Calculated properties

TiRuGe₂O₈ (space group Imm2) / LDA (remark: doubtful: it includes the strain energy of another functional's geometry) / mixing energy relative to TiRu₃O₈ and TiGe₃O₈ in the Immm structure 37.49 meV/atom